Calculated properties

We ran DFT (r2SCAN) on Cd2SnGeP4 (I-4) and found that its V/N is 24.0 Å³ per atom.